{"compound": "Hg3 S1 Se2", "space_group": "Cmc2_1, #36", "method": "PET-OMAD-S (machine-learned potential)", "bulk modulus B [GPa]": 52}
{"compound": "As1 Ga4 In2 P5", "space_group": "P3m1, #156", "method": "SevenNet-0 (machine-learned potential)", "bulk modulus B [GPa]": 65}
{"compound": "As2 Cu1 Pt1 Sr1", "space_group": "P4/nmm, #129", "method": "PBEsol", "bulk modulus B [GPa]": 99}
{"compound": "Ba3 F3 N1", "space_group": "P2_1/m, #11", "method": "PBEsol", "bulk modulus B [GPa]": 47}
{"compound": "Mn3Cu4Ge2", "space_group": "P-62m", "method": "PBEsol", "bulk modulus B [GPa]": 138}
{"compound": "MnCoNiSe3", "space_group": "P21/m", "method": "rVV10", "remark": "doubtful", "bulk modulus B [GPa]": 38}
{"compound": "Al2 Co5 Ti3", "space_group": "P4/mmm, #123", "method": "PBEsol", "bulk modulus B [GPa]": 184}
{"compound": "Ga1 Hf6 In1 N1", "space_group": "P3m1, #156", "method": "PET-OMAD-S (machine-learned potential)", "bulk modulus B [GPa]": 120}
{"compound": "La3 Ni1 Pd2 Sn3", "space_group": "P-62m, #189", "method": "PBEsol", "bulk modulus B [GPa]": 92}
{"compound": "ordered Mg0.5Zn0.5Te", "space_group": "Pmn2_1, #31", "method": "PBEsol", "bulk modulus B [GPa]": 43}
{"compound": "Mg1 Mo1 Zr2", "space_group": "P4/mmm, #123", "method": "PET-MAD-S 1.6 (machine-learned potential)", "bulk modulus B [GPa]": 70}
{"compound": "Hf3 O8 Si1", "space_group": "Immm, #71", "method": "r2SCAN", "bulk modulus B [GPa]": 240}
{"compound": "Ag2 S2 Se1 Sn1", "space_group": "Cmc2_1, #36", "method": "PET-MAD-S 1.6 (machine-learned potential)", "bulk modulus B [GPa]": 46}
{"compound": "Ag1 Au1 Na2 Te2", "space_group": "P-6m2, #187", "method": "MACE-MPA-0 (machine-learned potential)", "bulk modulus B [GPa]": 30}
{"compound": "Rh1 Ru1 Si2 Sr1", "space_group": "I-4m2, #119", "method": "PBEsol", "bulk modulus B [GPa]": 102}
{"compound": "ordered Hg0.8Zn0.2S", "space_group": "I-4m2, #119", "method": "Stillinger-Weber (force field)", "bulk modulus B [GPa]": 72}
{"compound": "Pd1 Pt3 Se8", "space_group": "R-3, #148", "method": "PBEsol", "bulk modulus B [GPa]": 123}
{"compound": "Ni5 Pd1 Te8", "space_group": "F-43m, #216", "method": "MACE-MPA-0 (machine-learned potential)", "bulk modulus B [GPa]": 75}
{"compound": "B1 Ga2 In1 P4", "space_group": "Amm2, #38", "method": "HSE06", "bulk modulus B [GPa]": 88}
{"compound": "Au4 Ba3 Cd3 Mg1", "space_group": "Cm, #8", "method": "SevenNet-0 (machine-learned potential)", "bulk modulus B [GPa]": 38}
{"compound": "B82-Zr2Al", "space_group": "P63/mmc", "method": "PET-OMAD-S (machine-learned potential)", "bulk modulus B [GPa]": 99}
{"compound": "Ga1 Hf4 Zn1", "space_group": "P4/mcc, #124", "method": "PET-OMat-S (machine-learned potential)", "bulk modulus B [GPa]": 109}
{"compound": "Ba2 Ca1 F6", "space_group": "Immm, #71", "method": "PET-MAD-S 1.6 (machine-learned potential)", "bulk modulus B [GPa]": 67}
{"compound": "N3 O1 Zr4", "space_group": "Cmmm, #65", "method": "HSE06", "bulk modulus B [GPa]": 245}